Crystal & Symmetry & Case & Functional & Result \\
\hline
AgCaGe$_{2}$ & No. 62 & substitutional Hf on the Ca site, 1 in every 8 substituted & HISS & near-Fermi-level density of states (DOS, window half-width ≈ 0.4 eV) 0.184 states/eV per atom \\
ZrReSe4 & C2/m & - & rVV10 & near-Fermi-level density of states (DOS, window half-width ≈ 0.4 eV) 0.515 states/eV per atom; Hill-averaged shear modulus G$_{H}$ 17.59 GPa; Hill-averaged Young's modulus 46.21 GPa; Poisson's ratio from the Hill-averaged bulk and shear moduli 0.313 \\